gaseous CF3COMe⁻, doublet, anion of: 1,1,1-trifluoroacetone
functional: ωB97X-D3(BJ)
Hirshfeld group spin population ρ_spin(CH₃): 0.09
lowest Hirshfeld spin population on one C atom that bears no H: 0.10
highest Hirshfeld spin population on one C atom that bears no H: 0.40
Hirshfeld spin population on the O atom: 0.34
lowest Hirshfeld spin population among the fluorine atoms: 0.01
highest Hirshfeld spin population among the fluorine atoms: 0.04